Calculated properties

Formula; Symmetry; Method; Remark; Result; experimental value
rhombohedral CoO3Pd; R-3, #148; r²SCAN+U; -; "gap slope with pressure 0.4 meV/GPa; calculated gap slope with log volume -0.07 eV; calculated least direct gap slope with log volume -0.08 eV; log moment slope with log volume 0.08; hydrostatic bulk modulus 188 GPa"; -
monoclinic FeMgO12P4; C2/c, #15; r²SCAN+U; -; "gap slope with pressure -1.0 meV/GPa; calculated gap slope with log volume 0.06 eV; calculated least direct gap slope with log volume 0.09 eV; log moment slope with log volume 0.00; hydrostatic bulk modulus 66.8 GPa"; -
orthorhombic BaCa3Ge2; Pmc21, #26; r2SCAN meta-GGA; -; "gap slope with pressure -28.5 meV/GPa; calculated gap slope with log volume 0.97 eV; calculated least direct gap slope with log volume 0.97 eV; hydrostatic bulk modulus 34.2 GPa"; -
tetragonal Cu2MgSe4Si; I-42m, #121; r2SCAN meta-GGA; -; "gap slope with pressure 71.3 meV/GPa; calculated gap slope with log volume -4.73 eV; calculated least direct gap slope with log volume -4.73 eV; hydrostatic bulk modulus 66.4 GPa"; -
orthorhombic SSe3Sn2; Pmn21, #31; r²SCAN+rVV10; -; "gap slope with pressure -86.4 meV/GPa; calculated gap slope with log volume 2.11 eV; calculated least direct gap slope with log volume 1.56 eV; hydrostatic bulk modulus 24.5 GPa"; -
triclinic C16H8Cl2Cu2N4O2; P-1, #2; r²SCAN+rVV10; -; "gap slope with pressure 50.0 meV/GPa; calculated gap slope with log volume -1.02 eV; calculated least direct gap slope with log volume -0.10 eV; hydrostatic bulk modulus 20.4 GPa"; -
triclinic CuC3N3H4Br; P-1, #2; r²SCAN+rVV10; -; "gap slope with pressure 2.4 meV/GPa; calculated gap slope with log volume -0.05 eV; calculated least direct gap slope with log volume -0.50 eV; hydrostatic bulk modulus 19.2 GPa"; -
tetragonal HgSe2Zn; P-4m2, #115; r²SCAN+rVV10; -; "gap slope with pressure 38.9 meV/GPa; calculated gap slope with log volume -2.34 eV; calculated least direct gap slope with log volume -2.34 eV; hydrostatic bulk modulus 60.2 GPa"; -
orthorhombic CrF5Sn; Immm, #71; r²SCAN+U; -; "gap slope with pressure -71.5 meV/GPa; calculated gap slope with log volume 5.40 eV; calculated least direct gap slope with log volume 5.95 eV; log moment slope with log volume 0.03; hydrostatic bulk modulus 75.5 GPa"; -
monoclinic CoGeOS; P21/m, #11; r²SCAN+rVV10; -; "gap slope with pressure -48.7 meV/GPa; calculated gap slope with log volume 1.05 eV; calculated least direct gap slope with log volume 0.25 eV; log moment slope with log volume 0.11; hydrostatic bulk modulus 21.6 GPa"; -
triclinic C12H8CdN8S2; P-1, #2; r²SCAN+rVV10; -; "gap slope with pressure -57.5 meV/GPa; calculated gap slope with log volume 0.81 eV; calculated least direct gap slope with log volume 0.92 eV; hydrostatic bulk modulus 14.0 GPa"; -
rhombohedral Br9Cs3Tb2; R-3c, #167; r²SCAN+rVV10; 4f levels left out; "gap slope with pressure -115 meV/GPa; calculated gap slope with log volume 1.87 eV; calculated least direct gap slope with log volume 1.87 eV; hydrostatic bulk modulus 16.3 GPa"; -
tetragonal F6Mg2Ni; P42/mnm, #136; r²SCAN+U; -; "gap slope with pressure 5.7 meV/GPa; calculated gap slope with log volume -0.64 eV; calculated least direct gap slope with log volume -0.69 eV; log moment slope with log volume -0.01; hydrostatic bulk modulus 111 GPa"; -
cubic Ba2O6OsY; Fm-3m, #225; r2SCAN meta-GGA; -; "gap slope with pressure -12.9 meV/GPa; calculated gap slope with log volume 1.98 eV; calculated least direct gap slope with log volume 1.59 eV; log moment slope with log volume 0.18; hydrostatic bulk modulus 153 GPa"; -
triclinic P4Ru; -; r2SCAN meta-GGA; -; "gap slope with pressure 4.8 meV/GPa; calculated gap slope with log volume -0.76 eV; calculated least direct gap slope with log volume -0.72 eV; hydrostatic bulk modulus 157 GPa"; -
V2O5; P1; r²SCAN+rVV10; -; "gap slope with pressure -38.9 meV/GPa; calculated gap slope with log volume 0.80 eV; calculated least direct gap slope with log volume 2.99 eV; hydrostatic bulk modulus 20.5 GPa"; V2O5 (Pmmn): bulk modulus 50 GPa
monoclinic O4Se4TiY4; C2/m, #12; r2SCAN meta-GGA; -; "gap slope with pressure 8.9 meV/GPa; calculated gap slope with log volume -0.71 eV; hydrostatic bulk modulus 80.0 GPa"; -
Tb3CuSnS7; P63; r2SCAN meta-GGA; 4f levels left out; "gap slope with pressure 29.4 meV/GPa; calculated gap slope with log volume -1.88 eV; calculated least direct gap slope with log volume -1.88 eV; hydrostatic bulk modulus 63.9 GPa"; -
C6H16CoN10O8; P-1; r²SCAN+rVV10; -; "gap slope with pressure -10.9 meV/GPa; calculated gap slope with log volume 0.24 eV; calculated least direct gap slope with log volume 0.21 eV; log moment slope with log volume 0.00; hydrostatic bulk modulus 22.3 GPa"; -
orthorhombic ISbSe; Pnma, #62; r²SCAN+rVV10; -; "gap slope with pressure -24.9 meV/GPa; calculated gap slope with log volume 0.50 eV; calculated least direct gap slope with log volume 0.31 eV; hydrostatic bulk modulus 20.0 GPa"; -
CaMg30MnO32; P4/mmm; r²SCAN+U; -; "gap slope with pressure 31.7 meV/GPa; calculated gap slope with log volume -5.20 eV; log moment slope with log volume 0.00; hydrostatic bulk modulus 164 GPa"; -
orthorhombic CoSSb; Pbca, #61; r2SCAN meta-GGA; -; "gap slope with pressure -8.9 meV/GPa; calculated gap slope with log volume 1.03 eV; calculated least direct gap slope with log volume 0.89 eV; hydrostatic bulk modulus 116 GPa"; -
monoclinic AlBBaO4; Cm, #8; r2SCAN meta-GGA; -; "gap slope with pressure 53.1 meV/GPa; calculated gap slope with log volume -5.62 eV; calculated least direct gap slope with log volume -5.35 eV; hydrostatic bulk modulus 106 GPa"; -
orthorhombic CoFeO5P; Pnma, #62; r²SCAN+U; -; "gap slope with pressure 3.7 meV/GPa; calculated gap slope with log volume -0.55 eV; log moment slope with log volume 0.07; hydrostatic bulk modulus 150 GPa"; -
trigonal O6RhSrTe; P-31c, #163; r2SCAN meta-GGA; -; "gap slope with pressure -8.5 meV/GPa; calculated gap slope with log volume 0.81 eV; calculated least direct gap slope with log volume 0.24 eV; log moment slope with log volume 0.07; hydrostatic bulk modulus 95.1 GPa"; -
chalcopyrite As2CdSi; -; r2SCAN meta-GGA; -; "gap slope with pressure 102 meV/GPa; calculated gap slope with log volume -6.98 eV; calculated least direct gap slope with log volume -6.98 eV; hydrostatic bulk modulus 68.4 GPa"; -
orthorhombic ClNaO4; Pnma, #62; r2SCAN meta-GGA; -; "gap slope with pressure 221 meV/GPa; calculated gap slope with log volume -3.79 eV; calculated least direct gap slope with log volume -3.86 eV; hydrostatic bulk modulus 17.1 GPa"; -
orthorhombic CaNiO4Pd; Imma, #74; r²SCAN+U; -; "gap slope with pressure -4.9 meV/GPa; calculated gap slope with log volume 0.67 eV; calculated least direct gap slope with log volume 0.95 eV; log moment slope with log volume 0.00; hydrostatic bulk modulus 138 GPa"; -
Ag2PbGeS4; Ama2; r2SCAN meta-GGA; -; "gap slope with pressure -121 meV/GPa; calculated gap slope with log volume 3.89 eV; hydrostatic bulk modulus 32.2 GPa"; -
tetragonal AgF8SrZn2; I-4, #82; r2SCAN meta-GGA; -; "gap slope with pressure -0.5 meV/GPa; calculated gap slope with log volume 0.04 eV; calculated least direct gap slope with log volume 0.29 eV; log moment slope with log volume 0.03; hydrostatic bulk modulus 67.1 GPa"; -
As2Se2S; C2/m; r²SCAN+rVV10; -; "gap slope with pressure -152 meV/GPa; calculated gap slope with log volume 2.60 eV; calculated least direct gap slope with log volume 2.68 eV; hydrostatic bulk modulus 17.1 GPa"; -
orthorhombic In3PTe3; Pmn21, #31; r²SCAN+rVV10; -; "gap slope with pressure 64.3 meV/GPa; calculated gap slope with log volume -2.21 eV; calculated least direct gap slope with log volume -2.21 eV; hydrostatic bulk modulus 34.4 GPa"; -